Eu1 K2 O8 P1 W1 (Ibca, No. 73) by r²SCAN -> formation energy per atom -2.67 eV per atom
Cu2MoO4 (P-1) by r²SCAN -> formation energy per atom -1.33 eV per atom